Relaxed structures from a DFT study of interstitial Ru at the 90° Shockley partial in Si (Fd-3m)

They can include metastable forms and reference structures, such as a clean host or a free molecule. Learned potentials proposed many of the starting structures, and made any amorphous part.

The defect in the dipole's cell (RuSi576, charge +2), relaxed in r2SCAN:
577
Lattice="18.8433 -18.9121 -0.0004 21.0148 18.9121 -0.0003 0 0 15.3992" pbc="T T T"
Si 16.452 -12.986 0.037
Si 23.081 -12.991 0.043
Si 18.67 -12.201 0.034
Si 25.256 -12.156 0.038
Si 11.931 -9.836 0.024
Si 7.475 -6.651 0.049
Si 9.706 -5.785 0.044
Si 30.728 5.824 0.04
Si 32.961 6.678 0.033
Si 26.257 9.061 0.002
Si 21.785 9.851 -0.002
Si 28.494 9.863 0.03
Si 15.165 12.171 0.031
Si 21.754 12.211 0.033
Si 17.34 12.998 0.033
Si 23.969 12.999 0.044
Si 21.006 -16.152 0.091
Si 16.556 -15.347 0.072
Si 9.695 -3.37 0.065
Si 31.793 -2.858 0.058
Si 5.067 -2.749 0.103
Si 31.598 -0.525 0.119
Si 35.352 2.76 0.063
Si 8.645 2.895 0.127
Si 4.341 3.568 0.097
Si 17.239 15.351 0.074
Si 23.87 15.359 0.083
Si 19.417 16.161 0.084
Si 37.935 -0.395 0.168
Si 2.477 0.402 0.18
Si 35.667 0.403 0.191
Si 4.734 -0.394 0.253
Si 9.088 0.618 0.53
Ru 30.2 0.997 0.999
Si 11.358 0.627 1.423
Si 15.746 -0.396 1.692
Si 24.69 0.407 1.743
Si 13.149 -3.472 1.823
Si 19.899 -3.544 1.834
Si 28.646 -2.921 1.849
Si 15.449 -2.741 1.821
Si 22.137 -2.739 1.831
Si 28.819 -0.609 1.805
Si 22.42 -0.389 1.768
Si 18.009 0.395 1.758
Si 18.287 2.744 1.818
Si 24.974 2.754 1.839
Si 11.775 2.909 1.782
Si 27.27 3.505 1.849
Si 13.989 3.595 1.802
Si 20.522 3.55 1.834
Si 14.051 5.934 1.843
Si 15.284 -9.843 1.924
Si 21.941 -9.849 1.92
Si 28.516 -9.8 1.869
Si 17.519 -9.061 1.915
Si 24.139 -9.044 1.913
Si 30.727 -6.786 1.861
Si 17.554 -6.695 1.876
Si 24.157 -6.701 1.881
Si 13.084 -5.852 1.877
Si 19.788 -5.905 1.871
Si 26.364 -5.938 1.866
Si 26.423 -3.603 1.854
Si 20.631 5.91 1.871
Si 27.335 5.881 1.893
Si 16.257 6.703 1.866
Si 22.863 6.702 1.883
Si 9.683 6.797 1.861
Si 16.279 9.048 1.904
Si 22.898 9.065 1.919
Si 11.898 9.809 1.864
Si 25.129 9.849 1.93
Si 18.476 9.853 1.915
Si 17.687 -16.144 2.004
Si 19.889 -15.352 2.006
Si 13.07 -13.025 1.966
Si 19.78 -12.996 1.965
Si 15.306 -12.22 1.957
Si 21.98 -12.203 1.961
Si 10.814 -9.021 1.953
Si 10.827 -6.617 1.956
Si 32.898 -5.966 1.95
Si 6.318 -5.885 1.978
Si 32.827 -3.625 2.013
Si 6.245 -3.513 2.014
Si 34.963 -2.755 1.994
Si 8.466 -2.649 2.026
Si 31.894 2.68 2.047
Si 5.436 2.766 2.032
Si 34.163 3.508 1.973
Si 7.566 3.658 2.039
Si 7.504 5.989 1.969
Si 29.594 6.634 1.961
Si 29.611 9.04 1.954
Si 18.44 12.209 1.952
Si 25.107 12.22 1.963
Si 20.638 13.001 1.962
Si 20.53 15.357 2.001
Si 22.73 16.15 2.014
Si 1.402 -0.403 2.096
Si 34.452 -0.425 2.063
Si 39.005 0.408 2.084
Si 5.803 0.419 2.201
Si 8.084 -0.313 2.389
Si 32.091 0.329 2.424
Si 12.375 -0.305 3.417
Si 14.669 0.405 3.592
Si 27.797 0.362 3.642
Si 12.026 -2.646 3.739
Si 19.083 -0.4 3.691
Si 25.584 -0.41 3.727
Si 21.339 0.409 3.701
Si 14.998 2.749 3.72
Si 17.22 3.538 3.745
Si 10.774 3.757 3.733
Si 18.627 -9.849 3.845
Si 25.219 -9.833 3.843
Si 20.843 -9.059 3.839
Si 27.417 -9.063 3.8
Si 14.163 -9.05 3.845
Si 14.195 -6.668 3.806
Si 20.87 -6.7 3.804
Si 27.417 -6.746 3.792
Si 29.639 -6.08 3.789
Si 16.449 -5.904 3.796
Si 23.083 -5.902 3.8
Si 29.646 -3.782 3.787
Si 16.55 -3.539 3.752
Si 23.174 -3.548 3.769
Si 18.812 -2.753 3.755
Si 25.388 -2.762 3.764
Si 28.338 2.681 3.796
Si 21.608 2.76 3.758
Si 23.867 3.553 3.768
Si 17.324 5.896 3.786
Si 23.969 5.916 3.806
Si 10.778 6.061 3.774
Si 12.997 6.74 3.772
Si 19.538 6.698 3.799
Si 26.22 6.688 3.822
Si 12.998 9.061 3.791
Si 19.571 9.058 3.835
Si 15.193 9.84 3.829
Si 21.785 9.851 3.847
Si 21.002 -16.156 3.939
Si 16.536 -15.359 3.914
Si 16.441 -12.997 3.886
Si 23.077 -12.997 3.892
Si 18.66 -12.211 3.882
Si 25.251 -12.166 3.888
Si 11.924 -9.849 3.876
Si 7.476 -6.652 3.897
Si 9.706 -5.785 3.893
Si 9.697 -3.37 3.913
Si 35.326 2.749 3.917
Si 30.678 3.395 3.943
Si 4.338 3.563 3.945
Si 30.699 5.81 3.906
Si 32.938 6.661 3.892
Si 26.254 9.066 3.853
Si 28.494 9.861 3.88
Si 15.159 12.178 3.869
Si 21.754 12.212 3.882
Si 17.333 13.007 3.875
Si 23.969 12.997 3.893
Si 17.224 15.364 3.919
Si 23.87 15.357 3.931
Si 19.408 16.161 3.924
Si 31.763 -2.897 3.977
Si 5.067 -2.749 3.951
Si 37.874 -0.402 3.974
Si 2.475 0.4 4.025
Si 35.571 0.385 4.002
Si 8.648 2.895 3.976
Si 4.734 -0.395 4.101
Si 31.258 -0.64 4.431
Si 9.094 0.618 4.378
Si 29.005 -0.636 5.338
Si 11.363 0.627 5.273
Si 15.744 -0.396 5.544
Si 18.006 0.394 5.611
Si 11.776 2.909 5.633
Si 28.517 -9.806 5.722
Si 30.739 -6.803 5.723
Si 17.551 -6.695 5.728
Si 24.151 -6.707 5.728
Si 13.084 -5.853 5.726
Si 19.782 -5.906 5.724
Si 26.356 -5.944 5.71
Si 26.405 -3.609 5.687
Si 13.148 -3.472 5.672
Si 19.886 -3.547 5.69
Si 28.612 -2.921 5.663
Si 15.448 -2.741 5.671
Si 22.117 -2.742 5.691
Si 22.348 -0.388 5.657
Si 24.575 0.421 5.651
Si 18.285 2.744 5.669
Si 24.944 2.762 5.705
Si 20.52 3.55 5.686
Si 27.238 3.515 5.719
Si 13.991 3.595 5.652
Si 14.052 5.934 5.693
Si 20.63 5.909 5.722
Si 16.258 6.703 5.714
Si 22.861 6.702 5.735
Si 9.684 6.791 5.712
Si 16.279 9.049 5.749
Si 11.903 9.796 5.721
Si 17.679 -16.147 5.846
Si 13.084 -13.016 5.818
Si 19.776 -13 5.813
Si 15.311 -12.211 5.806
Si 21.976 -12.207 5.81
Si 21.937 -9.852 5.769
Si 15.288 -9.84 5.774
Si 17.519 -9.058 5.765
Si 10.812 -9.021 5.803
Si 24.134 -9.05 5.763
Si 10.826 -6.617 5.806
Si 32.915 -5.99 5.809
Si 6.319 -5.885 5.827
Si 34.168 3.523 5.84
Si 27.324 5.887 5.753
Si 7.505 5.987 5.819
Si 29.584 6.644 5.819
Si 29.606 9.046 5.81
Si 22.898 9.066 5.769
Si 18.475 9.854 5.761
Si 25.128 9.851 5.782
Si 18.437 12.211 5.796
Si 25.108 12.221 5.813
Si 20.636 13.002 5.81
Si 20.527 15.36 5.846
Si 19.883 -15.356 5.851
Si 32.858 -3.66 5.876
Si 6.247 -3.514 5.862
Si 34.983 -2.762 5.864
Si 8.468 -2.649 5.874
Si 1.38 -0.405 5.925
Si 38.968 0.401 5.903
Si 31.945 2.658 5.872
Si 5.438 2.765 5.879
Si 7.568 3.656 5.888
Si 22.728 16.15 5.858
Si 34.593 -0.418 6.003
Si 5.81 0.42 6.045
Si 8.089 -0.313 6.236
Si 32.319 0.322 6.235
Si 12.378 -0.305 7.27
Si 28.022 0.319 7.317
Si 14.674 0.406 7.448
Si 25.732 -0.399 7.493
Si 27.418 -9.058 7.648
Si 27.42 -6.739 7.636
Si 29.639 -6.062 7.629
Si 16.448 -5.903 7.647
Si 23.091 -5.892 7.648
Si 29.646 -3.758 7.599
Si 16.546 -3.54 7.605
Si 23.19 -3.535 7.615
Si 18.804 -2.753 7.611
Si 25.409 -2.744 7.6
Si 12.027 -2.645 7.59
Si 19.058 -0.399 7.559
Si 21.3 0.413 7.582
Si 14.998 2.75 7.572
Si 28.391 2.662 7.608
Si 21.596 2.763 7.618
Si 17.222 3.537 7.599
Si 23.853 3.56 7.631
Si 10.772 3.754 7.583
Si 17.324 5.895 7.637
Si 10.778 6.058 7.626
Si 12.998 6.733 7.624
Si 13.002 9.051 7.647
Si 16.453 -12.987 7.734
Si 23.078 -12.996 7.74
Si 18.669 -12.202 7.732
Si 25.253 -12.164 7.736
Si 11.928 -9.844 7.726
Si 18.634 -9.842 7.695
Si 25.221 -9.831 7.691
Si 20.849 -9.052 7.689
Si 14.166 -9.046 7.694
Si 14.195 -6.666 7.656
Si 20.878 -6.693 7.653
Si 7.474 -6.647 7.749
Si 9.706 -5.783 7.743
Si 30.716 5.805 7.745
Si 23.964 5.921 7.664
Si 19.538 6.696 7.65
Si 26.215 6.693 7.679
Si 32.946 6.67 7.739
Si 19.571 9.056 7.683
Si 26.252 9.07 7.708
Si 15.199 9.827 7.681
Si 21.786 9.847 7.698
Si 28.491 9.869 7.733
Si 15.172 12.161 7.725
Si 21.755 12.209 7.729
Si 17.344 12.997 7.73
Si 23.97 12.996 7.742
Si 21.005 -16.154 7.781
Si 16.555 -15.347 7.767
Si 9.696 -3.369 7.764
Si 31.773 -2.891 7.808
Si 5.069 -2.75 7.796
Si 35.358 2.76 7.77
Si 8.645 2.893 7.826
Si 30.721 3.389 7.759
Si 4.34 3.564 7.791
Si 17.247 15.35 7.775
Si 23.871 15.357 7.776
Si 19.423 16.16 7.781
Si 4.736 -0.395 7.936
Si 37.943 -0.395 7.855
Si 2.479 0.401 7.851
Si 35.685 0.404 7.893
Si 31.327 -0.615 8.213
Si 9.089 0.616 8.23
Si 29.07 -0.623 9.141
Si 11.358 0.626 9.124
Si 15.744 -0.396 9.405
Si 24.675 0.408 9.442
Si 26.431 -3.59 9.523
Si 13.148 -3.471 9.525
Si 19.896 -3.541 9.538
Si 28.645 -2.903 9.495
Si 15.449 -2.741 9.525
Si 22.131 -2.736 9.535
Si 22.414 -0.386 9.481
Si 18.006 0.395 9.482
Si 18.284 2.745 9.528
Si 24.974 2.753 9.54
Si 11.774 2.907 9.484
Si 27.272 3.492 9.539
Si 13.989 3.594 9.505
Si 20.52 3.551 9.547
Si 14.051 5.933 9.548
Si 15.295 -9.833 9.622
Si 21.945 -9.844 9.618
Si 28.517 -9.803 9.57
Si 17.526 -9.052 9.615
Si 24.141 -9.04 9.611
Si 30.739 -6.795 9.562
Si 17.557 -6.689 9.577
Si 24.162 -6.696 9.575
Si 13.085 -5.851 9.577
Si 19.79 -5.9 9.573
Si 26.367 -5.928 9.555
Si 20.629 5.911 9.578
Si 27.34 5.871 9.59
Si 16.257 6.699 9.566
Si 22.861 6.701 9.594
Si 9.683 6.794 9.562
Si 16.282 9.043 9.602
Si 22.897 9.065 9.625
Si 11.902 9.803 9.566
Si 18.479 9.847 9.612
Si 25.127 9.85 9.638
Si 18.448 12.2 9.645
Si 17.708 -16.137 9.693
Si 19.903 -15.345 9.7
Si 13.096 -13.007 9.664
Si 19.788 -12.99 9.661
Si 15.322 -12.203 9.654
Si 21.986 -12.198 9.659
Si 10.814 -9.017 9.651
Si 10.827 -6.614 9.656
Si 32.92 -5.991 9.652
Si 6.317 -5.883 9.679
Si 32.869 -3.661 9.708
Si 6.243 -3.511 9.714
Si 34.996 -2.763 9.705
Si 8.465 -2.648 9.724
Si 39.062 0.419 9.746
Si 31.971 2.664 9.701
Si 5.432 2.765 9.729
Si 34.19 3.534 9.684
Si 7.564 3.656 9.738
Si 7.503 5.988 9.668
Si 29.595 6.644 9.655
Si 29.609 9.046 9.655
Si 25.105 12.222 9.667
Si 20.645 12.998 9.659
Si 20.545 15.353 9.694
Si 22.74 16.15 9.708
Si 1.437 -0.4 9.776
Si 34.637 -0.413 9.844
Si 5.794 0.418 9.895
Si 32.357 0.325 10.042
Si 8.078 -0.313 10.085
Si 12.37 -0.306 11.12
Si 28.067 0.319 11.125
Si 25.778 -0.396 11.333
Si 14.663 0.406 11.299
Si 29.661 -3.754 11.436
Si 25.427 -2.738 11.438
Si 12.023 -2.647 11.44
Si 19.106 -0.4 11.41
Si 21.377 0.405 11.429
Si 14.995 2.748 11.423
Si 28.423 2.657 11.443
Si 10.77 3.757 11.433
Si 18.641 -9.835 11.544
Si 25.224 -9.826 11.541
Si 27.421 -9.051 11.497
Si 14.172 -9.04 11.543
Si 20.856 -9.045 11.538
Si 14.199 -6.661 11.506
Si 20.886 -6.687 11.502
Si 27.425 -6.731 11.481
Si 29.645 -6.057 11.475
Si 16.454 -5.898 11.497
Si 23.1 -5.885 11.495
Si 16.555 -3.536 11.456
Si 23.205 -3.528 11.46
Si 18.819 -2.75 11.462
Si 21.62 2.758 11.469
Si 17.216 3.54 11.451
Si 23.883 3.541 11.476
Si 17.321 5.897 11.49
Si 23.976 5.906 11.514
Si 10.776 6.061 11.476
Si 12.994 6.742 11.476
Si 19.536 6.7 11.504
Si 26.229 6.671 11.523
Si 12.998 9.064 11.498
Si 19.57 9.058 11.537
Si 15.199 9.829 11.531
Si 21.005 -16.152 11.639
Si 16.583 -15.334 11.611
Si 16.466 -12.976 11.582
Si 23.08 -12.993 11.592
Si 18.68 -12.194 11.581
Si 25.254 -12.16 11.587
Si 11.933 -9.836 11.573
Si 7.474 -6.65 11.598
Si 9.705 -5.784 11.593
Si 9.694 -3.369 11.615
Si 31.796 -2.902 11.643
Si 35.395 2.773 11.603
Si 30.746 3.408 11.579
Si 4.34 3.566 11.646
Si 30.727 5.817 11.585
Si 32.958 6.681 11.582
Si 26.257 9.057 11.558
Si 21.784 9.852 11.551
Si 28.493 9.863 11.58
Si 15.176 12.161 11.57
Si 21.754 12.212 11.584
Si 17.352 12.988 11.573
Si 23.969 13 11.596
Si 17.264 15.337 11.607
Si 23.871 15.36 11.633
Si 19.436 16.156 11.621
Si 5.067 -2.747 11.652
Si 38.02 -0.392 11.669
Si 2.478 0.403 11.726
Si 35.805 0.427 11.672
Si 8.643 2.896 11.676
Si 4.735 -0.393 11.802
Si 31.377 -0.621 12.018
Si 9.083 0.618 12.079
Si 29.121 -0.627 12.947
Si 11.353 0.626 12.973
Si 15.746 -0.396 13.245
Si 28.651 -2.893 13.328
Si 18.01 0.395 13.313
Si 24.78 0.391 13.329
Si 11.771 2.908 13.333
Si 28.518 -9.795 13.42
Si 30.735 -6.771 13.42
Si 17.564 -6.684 13.427
Si 24.166 -6.692 13.425
Si 13.085 -5.851 13.426
Si 19.798 -5.897 13.423
Si 26.373 -5.922 13.402
Si 26.438 -3.582 13.368
Si 13.149 -3.472 13.373
Si 19.911 -3.538 13.39
Si 15.449 -2.741 13.372
Si 22.153 -2.735 13.388
Si 22.478 -0.392 13.355
Si 18.287 2.745 13.371
Si 25.001 2.741 13.403
Si 27.299 3.472 13.373
Si 13.986 3.595 13.353
Si 20.524 3.551 13.388
Si 14.049 5.934 13.395
Si 20.631 5.91 13.423
Si 27.354 5.86 13.447
Si 16.255 6.704 13.417
Si 22.863 6.701 13.436
Si 9.684 6.8 13.412
Si 11.899 9.82 13.422
Si 13.111 -12.984 13.508
Si 19.784 -12.992 13.514
Si 15.336 -12.189 13.502
Si 21.984 -12.198 13.511
Si 15.301 -9.822 13.471
Si 21.946 -9.843 13.469
Si 10.816 -9.017 13.5
Si 17.533 -9.046 13.464
Si 24.143 -9.037 13.461
Si 10.827 -6.614 13.506
Si 32.927 -5.992 13.5
Si 6.318 -5.884 13.529
Si 32.881 -3.664 13.549
Si 35.017 -2.78 13.533
Si 32.03 2.703 13.495
Si 34.233 3.566 13.513
Si 7.505 5.992 13.519
Si 29.603 6.641 13.5
Si 16.279 9.049 13.456
Si 29.613 9.046 13.505
Si 22.899 9.065 13.47
Si 25.129 9.849 13.482
Si 18.476 9.852 13.465
Si 18.442 12.206 13.502
Si 25.107 12.221 13.515
Si 20.639 13.003 13.513
Si 17.694 -16.141 13.553
Si 19.894 -15.348 13.558
Si 6.244 -3.512 13.565
Si 8.465 -2.648 13.576
Si 1.407 -0.399 13.648
Si 34.807 -0.418 13.59
Si 39.012 0.411 13.632
Si 5.436 2.768 13.582
Si 7.566 3.66 13.589
Si 20.534 15.359 13.551
Si 22.732 16.153 13.565
Si 32.622 0.395 13.672
Si 5.802 0.421 13.752
Si 8.082 -0.312 13.94
Si 12.373 -0.305 14.967
Si 28.268 0.324 14.974
Si 14.668 0.406 15.143
Si 19.089 -0.4 15.242
Si 27.425 -9.038 15.347
Si 27.429 -6.713 15.335
Si 29.645 -6.009 15.334
Si 16.452 -5.901 15.346
Si 23.105 -5.887 15.348
Si 29.645 -3.686 15.299
Si 16.553 -3.537 15.303
Si 23.221 -3.528 15.318
Si 18.815 -2.751 15.305
Si 25.458 -2.747 15.306
Si 12.025 -2.646 15.289
Si 25.896 -0.413 15.266
Si 21.349 0.408 15.251
Si 14.996 2.749 15.269
Si 28.441 2.69 15.33
Si 21.615 2.76 15.308
Si 17.219 3.539 15.296
Si 23.877 3.549 15.316
Si 10.771 3.757 15.283
Si 17.323 5.896 15.337
Si 10.776 6.061 15.325
Si 12.995 6.739 15.323
Si 19.537 6.699 15.35
Si 12.998 9.06 15.343
Si 18.636 -9.84 15.395
Si 25.227 -9.82 15.391
Si 14.171 -9.043 15.393
Si 20.853 -9.049 15.389
Si 14.198 -6.662 15.356
Si 20.887 -6.688 15.353
Si 30.78 3.416 15.38
Si 23.973 5.913 15.356
Si 26.226 6.679 15.365
Si 19.571 9.058 15.386
Si 15.195 9.836 15.385
